Q: What does r²SCAN give for a regular Si-N bond near the interface of nitrided SiO2 on Si(001) (1.5 Å into the amorphous SiO2 from interface 1, total charge 0, reaction: Si-N + H2 → Si-H + H-N) (remark: one path at one site in one model; may include a change elsewhere in the stack; the reactants have a lower arrangement; not checked against measurements)?
A: The Ea (forward) is 1.92 eV and the reaction energy, ΔE is 0.13 eV.

Task: estimate the ωB97M-V//ωB97X-D3(BJ) result for the reactant complex of the gas-phase oxidative addition Ru(dmbd)(CO)2 + H2O → RuH(dmbd)(OH)(CO)2 (singlet; dmbd: 2,3-dimethylbutadiene) (remark: not checked against measurements).
Answer: enthalpy relative to the separated reactants at 298 K -57.5 kJ mol⁻¹

Q: What does GGA-PBEsol give for B-vacancy-assisted migration of B-site Al in c-BN (path: the lowest for long-range travel, charge -3) (remark: a rival form or path lies close; not checked against measurements)?
A: The activation volume for migration (positive when the barrier increases with pressure) is 0.3 Å3, the strain derivative of the migration barrier for biaxial strain in the (001) plane (tensile positive), minimum over orientations is -112 meV/%, the strain derivative of the migration barrier for biaxial strain in the (001) plane (tensile positive), maximum over orientations is 178 meV/%, the min. dE_m/dε over orientations (uniaxial stress ∥ [110], tensile ε > 0) is -86 meV/% and the max. dE_m/dε over orientations (uniaxial stress ∥ [110], tensile ε > 0) is 102 meV/%.

Q: What does r2SCAN+rVV10//rev-vdW-DF2 give for NbBr4 (C2/m) (remark: not checked against measurements)?
A: The free energy of formation at 200 °C from solid niobium and Br2 gas at 1 bar, with harmonic phonons is -0.976 eV/atom, the free energy of formation at 300 °C from solid niobium and Br2 gas at 1 bar, with harmonic phonons is -0.913 eV/atom and the free energy of formation at 400 °C from solid niobium and Br2 gas at 1 bar, with harmonic phonons is -0.850 eV/atom.

Q: What does transition-state theory on optB88-vdW//r2SCAN+rVV10 give for bis(acetylacetonato)dicarbonylruthenium adsorbed on a full inhibitor layer of acetic acid (bound by AcOH + OH* → C2H3O2* + H2O; 3.4 per nm²) on amorphous SiO2 film surface with an areal OH density of 4.1/nm² (surface cell area 1.45 nm², p = 10 Pa) (remark: not checked against measurements; crowded by its periodic images; one patch of a glass that a learned potential made; the slab has a lower form; with estimated vibrations)?
A: The log₁₀ of the equilibrium fractional surface coverage of the undissociated molecule at 250 °C, reactions excluded is -2.2.

Q: What does LC-ωPBE-D3(BJ)/SMD//B3LYP-D4 give for the aqueous reaction between the HF2⁻ anion and SiF3-H that breaks the Si–H bond (plus 3 explicit H2O, etchant conc. 1 M, proceeding associatively) (remark: this method missed its lab check; rough, as its top isn't a saddle)?
A: The activation free energy at 25 °C (largest rise from the reactants or any earlier minimum) is 32.9 kJ mol⁻¹ and the log10 of the Eyring rate constant per bond (s⁻¹) at 25 °C and 1 M etchant is 7.0.

Q: What does HSE06 on r2SCAN geometries give for an O atom (bonded to 1 In, 1 Ga and 2 Zn; 2.56 Å from the defect) at an O vacancy (charge 0; the missing O was bonded to 3 In and 1 Zn; nearest metals In at 1.9 Å, In at 2.0 Å, In at 2.4 Å, Zn at 2.7 Å and Ga at 3.6 Å) in amorphous phase of In-Ga-Zn-O with 4:1:1 cation stoichiometry (remark: such values missed their lab check; a learned potential made the glass; it may ionize in a larger cell)?
A: The C_Q (e²qQ/h) of ¹⁷O is -3.20 MHz.

Task: estimate the HSE06 on r2SCAN geometries result for an O atom (bonded to 3 Ga; 2.91 Å from the defect) at an O vacancy (charge 0; the missing O was bonded to 3 Ga; nearest metals Ga at 1.5 Å, Ga at 1.6 Å, Ga at 2.2 Å, Ga at 3.4 Å and Ga at 3.5 Å) in glassy Ga2O3 (remark: such values missed their lab check; a learned potential made the glass).
Answer: C_Q (e²qQ/h) of ¹⁷O 5.47 MHz